First-principles data

A neutral Te-on-Re antisite in HfRe3S4Te4 [R3m] (24-atom cell) was studied in GGA-PBEsol, where its density of states within about 0.4 eV of the Fermi level equals 0.472 states/eV per atom. Within GGA-PBEsol, substitutional nitrogen on the oxygen site (N_O) (4-fold site) in PtAgBi2O6 [#146] (substituted fraction x = 1/18) (remark: doubtful: the average over energy may be far from the value at the Fermi level itself, and can even change the other way) is found to have a density of states within about 0.4 eV of the Fermi level of 0.288 states/eV per atom. The neutral scandium vacancy (V_Sc) in BaSc2Pt2 [#139] (25-atom supercell) was studied in SG4, where its density of states within about 0.4 eV of the Fermi level equals 0.691 states/eV per atom. Within GGA-PBEsol, ordered Ni3In0.5Ga0.5 [#123] is found to have a density of states within about 0.4 eV of the Fermi level of 1.066 states/eV per atom, a spin polarisation near the Fermi level of -26.45 % and a largest spin moment on one atom of 0.332 μB. Within GGA-PBEsol, Cd substituting for Al (12-fold site) in ZrCu4Al8 [C2/m] (1 in 16) is found to have a density of states within about 0.4 eV of the Fermi level of 0.326 states/eV per atom. Within HSE06, a neutral palladium antisite on the iron site (Pd_Fe) in Fe2RhPd [#123] (32-atom supercell) (remark: doubtful: the cells may be in different spin or electronic states, so their differences needn't come from the stated change) is found to have a density of states within about 0.4 eV of the Fermi level of 0.309 states/eV per atom, a spin polarisation near the Fermi level of -2.13 % and a net spin moment of the cell of 3.96 μB. Within LDA, N substituting for O in Sc6Al2O [Fm-3m] (1 in 4) is found to have a density of states within about 0.4 eV of the Fermi level of 0.938 states/eV per atom. The neutral zirconium vacancy (V_Zr) (site 2 of 3) in ordered Hf0.25Zr0.75Sb0.5As0.5 [#156] (32-atom supercell) was studied in GGA-PBEsol, where its density of states within about 0.4 eV of the Fermi level equals 0.457 states/eV per atom. Within MS1, Ag8Al3 [#12] is found to have a density of states within about 0.4 eV of the Fermi level of 0.259 states/eV per atom. Within optPBE-vdW, substitutional niobium on the hafnium site (Nb_Hf) (site 2 of 2) in Hf4GaSnN2 [#187] (substituted fraction x = 1/16) is found to have a density of states within about 0.4 eV of the Fermi level of 0.393 states/eV per atom. Within MS0, SrRh2As2 [I4/mmm] is found to have a density of states within about 0.4 eV of the Fermi level of 0.583 states/eV per atom. Within HSE06, substitutional sodium on the niobium site (Na_Nb) in Nb4N5 [#87] (dopant: Na, 25%) is found to have a density of states within about 0.4 eV of the Fermi level of 0.083 states/eV per atom.